{"compound": "amorphous SiO2 with 4.1 Si-CH3 per nm²", "system": "etch step (*O)3Si(CH3) + HF(g) + H2O(g) → (*O)2SiF(CH3) + *OH + H2O(g) (HF breaking the Si-O back bond, with H2O as the proton's relay), at the Si that starts bonded to O at 1.61, O at 1.64, O at 1.66 and C at 1.84 Å, whose 1.66 Å bond breaks, 1.45 nm² cell", "method": "HSE06-D3(BJ)//r²SCAN+rVV10 with a ωB97M-V cluster correction", "remark": "r2SCAN+rVV10 missed its lab check on barriers; may include the release of crowding strain; one patch of a glass that a learned potential made; one site of one small amorphous model", "activation energy from the adsorbed state [eV]": 1.13, "energy of the transition state with respect to the infinitely separated reactants [eV]": 0.10, "energy barrier for the back reaction from the adsorbed product complex [eV]": 2.29}
{"compound": "Si(100)-(2×1):H with one H on each dimer atom", "system": "etch step (*Si)2SiF2 + F(g) → (*Si)SiF3 + *Si• (F• breaking the Si-Si back bond; once the site has reacted with 1 HF), 1.18 nm² cell", "method": "r²SCAN+rVV10", "remark": "this method missed its lab check on barriers; no saddle was found; semilocal DFT tends to lower or remove radicals' barriers; the path was followed in a higher electronic state", "activation barrier relative to the initial state [eV]": 0.00}
{"compound": "H-covered Si(001)-2×1, with its top layer of Ge", "system": "reaction H* + H* → H2(g) (recombinative desorption) at the two atoms of one dimer (Ge-H and Ge-H), 2.36 nm² cell", "method": "rev-vdW-DF2//r²SCAN+rVV10", "remark": "r2SCAN+rVV10 missed its lab check on barriers", "activation energy barrier (E_a) [eV]": 2.05, "reverse barrier height with respect to the products in their adsorbed state [eV]": 0.96}
{"compound": "amorphous Si3N4 with 4.3 F and 4.3 NH per nm²", "system": "reaction Mo(CO)6 → Mo(CO)5* + CO, 1.16 nm² cell", "method": "optB88-vdW//r²SCAN+rVV10", "remark": "r2SCAN+rVV10 missed its lab check on barriers; its edge-sharing tetrahedra may be unusually reactive; one patch of a glass that a learned potential made; the slab has a lower form", "activation barrier from the adsorbed state [eV]": 1.35, "energy of the transition state with respect to the separated reactants [eV]": 0.62}
{"compound": "(110) face of germanium capped with hydrogen atoms", "system": "reaction SiH2Cl2(g) + H* → SiHCl2* + H2(g) (exchange with a surface group; the two bonds swap partners) at a surface Ge atom, 1.36 nm² cell", "method": "HSE06-D3(BJ)//r²SCAN+rVV10", "remark": "not checked against measurements", "activation energy from the adsorbed state [eV]": 2.11, "E_TS − E(separated reactants) [eV]": 1.77, "reverse barrier height with respect to the products in their adsorbed state [eV]": 2.34, "overall energy barrier including desorption (largest rise from any state to a later one) [eV]": 2.11}
{"compound": "clean monoclinic HfO2(001) surface", "system": "etch step *HfBr2 + HBr(g) → *HfBr2-Br + H (on 1 O) (HBr splitting its H-Br bond; once the site has reacted with 2 HBr), 1.06 nm² cell", "method": "r²SCAN+rVV10", "remark": "not checked against measurements; the surface is metastable, as it has a lower form", "activation energy from the adsorbed state [eV]": 0.02, "E_TS − E_separated reactants [eV]": -0.31, "overall barrier (largest rise from any state to a later one) [eV]": 0.02}
{"compound": "fluorinated α-Al2O3(0001), with 15.3 F per nm²", "system": "ligand transfer F* + BCl3 → Cl* + BFCl2, which hands Cl to a top Al atom (originally bonded to 3 O and 3 F; already with 1 Cl in place of as many F), 1.37 nm² cell", "method": "rev-vdW-DF2//r²SCAN+rVV10", "remark": "r2SCAN+rVV10 missed its lab check on barriers; a surface atom is also pulled from its site", "activation energy from the adsorbed state [eV]": 2.04, "E_TS − E_separated reactants [eV]": 1.76, "energy barrier of the back reaction from the adsorbed products [eV]": 0.12}
{"compound": "otherwise H-covered 4H-SiC(000-1) with bilayer steps", "system": "reaction SiCl2(g) + CH3* → CH2(SiHCl2)* (insertion in a surface bond) at a surface Si atom at a step's edge, a neighbouring Si bears H, 2.62 nm² cell", "method": "ωB97M-V//r²SCAN+rVV10", "remark": "not checked against measurements", "activation energy from the adsorbed state [eV]": 2.36, "E_TS − E(separated reactants) [eV]": 1.75, "backward reaction barrier [eV]": 3.55, "overall energy barrier (largest rise from any state to a later one) [eV]": 2.36}